| crystal | symmetry | theory | result |
|---|---|---|---|
| Sn5Ge3Br16 | Cm, monoclinic | r²SCAN+rVV10 | mean atoms-in-molecules (AIM) basin volume for Sn 24.1 Å^3; mean atoms-in-molecules (AIM) basin volume for Ge 18.4 Å^3; mean atoms-in-molecules (AIM) basin volume for Br 38.7 Å^3 |
| Sr5YIn6 | Immm, orthorhombic | r²SCAN | principal EFG component V_zz at the Y site -3.74 ×10²¹ V/m²; quadrupole asymmetry parameter for yttrium 0.70 |
| Zn3Sn | P-1 | r²SCAN | width of the hyperbolic frequency range 0.00 eV; average interband ε₂ between 800 and 2500 nm 52 |
| Li6AmO6 | R-3m, rhombohedral | HSE | theoretical electronic band gap 2.47 eV |
| Fe2Pd8In | C2/m, monoclinic | r²SCAN | g(E_F) 0.53 per eV per atom |
| Na2CdPdCl6 | P1, triclinic | r²SCAN+rVV10 | principal EFG component V_zz at the Cd site -15.4 ×10²¹ V/m²; quadrupole asymmetry parameter for cadmium 0.11 |
| Sc3CoCu | Fmmm, orthorhombic | r²SCAN | bulk modulus 81.1 GPa |
| Sc2Cu3Ga4 | Cmce, orthorhombic | r²SCAN | average volume per atom 15.5 A^3/atom |
| PtTeS | C2/m | r²SCAN+rVV10 | spectral reflectance R(λ) at 450 nm 56 %; spectral reflectance R(λ) at 550 nm 52 %; spectral reflectance R(λ) at 633 nm 51 %; spectral reflectance R(λ) at 650 nm 51 % |
| BaAg6In4 | P-6 | r²SCAN | real part of the dielectric constant at a wavelength of 633 nm -12; optical dielectric constant (imaginary part, 633 nm) 11 |
| Nb4InSiC2 | P-6m2, hexagonal | r²SCAN | average interband ε₂ between 800 and 2500 nm 38 |
| C18H20N2O4S2 | P-1, triclinic | r²SCAN+rVV10 | effective electron mass at 15° to the [110] direction 1.4 m0; effective electron mass at 22° to the [1−10] direction 4.0 m0; m_e* at 3° from the ab-plane normal 20 m0 |
| MgAgBi | R3m, rhombohedral | r²SCAN+rVV10 | width of the hyperbolic frequency range 0.00 eV; average interband ε₂ between 800 and 2500 nm 20 |
| CaYCo4 | F-43m, cubic | r²SCAN | magnetic moment at the Ca site -0.21 μB; magnetic moment at the Y site -0.36 μB; magnetic moment at the Co site 1.68 μB |
| LiSmGe | P-62m, hexagonal | r²SCAN | principal EFG component V_zz at the Li site 0.05 ×10²¹ V/m²; quadrupole asymmetry parameter for lithium 0.35; magnitude of the Li quadrupole coupling constant 0.047 MHz; frequency of the uppermost Li NQR line 0.024 MHz |
| Sc3Mg8 | R-3m, rhombohedral | r²SCAN | maximum ρλ over the transport axes 23.0 ×10⁻¹⁶ Ω m² |